LDA run on Ag6InSn (space group No. 123) finished: a-axis lattice constant = 5.788 Å, cell length c = 4.145 Å, mass per unit volume = 10.54 g/cm3, mean distance to the closest neighbouring atom = 2.883 Å, min. Sn–1NN distance = 2.894 Å, distance from Sn to its farthest first-shell neighbor = 2.923 Å
PBE run on Cs2Pb2Cl3I3 (space group P-4m2) finished: a-axis lattice constant = 6.098 Å, cell length c = 12.25 Å, mass per unit volume = 4.255 g/cm3, mean distance to the closest neighbouring atom = 3.220 Å
PBE+D3(BJ) run on SnNbS2Se2 (space group No. 156), at 8 GPa finished: a-axis lattice constant = 3.407 Å, cell length c = 11.28 Å, mass per unit volume = 6.349 g/cm3, mean distance to the closest neighbouring atom = 2.544 Å, min. Nb–1NN distance = 2.449 Å, distance from Nb to its farthest first-shell neighbor = 2.583 Å
PBE run on In3GaTe2Se2 (space group No. 22) finished: a-axis lattice constant = 7.032 Å, unit cell dimension b = 11.65 Å, cell length c = 11.76 Å, mass per unit volume = 5.702 g/cm3, mean distance to the closest neighbouring atom = 2.907 Å, min. Te–1NN distance = 2.839 Å